Computed values

According to DFT (LDA), YAu2Si2 in I4/mmm has an average surface energy of the equilibrium crystal shape of 1.19 J m⁻², a dominant facet family's share of the equilibrium crystal shape (ECS) area of 50 %, a degree of flatness of the equilibrium particle shape of 1.208, an elongation of the equilibrium crystal shape of 1, a sphericity of the equilibrium crystal shape of 0.94 and a ΔE$_{f}$ (5 nm particle) of -0.496 eV per atom.